We ran PET-OMat-S (machine-learned potential) on a freestanding sheet of HfSeTe (ε_biax = -1% in plane) and found that its energy relative to the unstrained cell is 1.652 meV/atom and its mean in-plane stress, positive in tension is -0.604 N/m. We ran DFT-PBEsol on hexagonal ordered Ge₁.₅Si₁.₅N₄ (space group P-6) (-0.5% [0001] uniaxial strain) and found that its energy relative to the unstrained cell is 0.370 meV/atom and its uniaxial stress, positive in tension is -2.166 GPa.